* Sn₃Ge₃Si₅C (Cm, no. 8): GFN1-xTB (tight binding) (remark: doubtful: it includes the strain energy of another functional's geometry) ΔE_mix vs. Cm Sn₆Si₅C and Cm Ge₆Si₅C -133.2 meV per atom
* Sn₅GeSi₅C (Cm, no. 8): r2SCAN ΔE_mix vs. Cm Sn₆Si₅C and Cm Ge₆Si₅C 27.32 meV per atom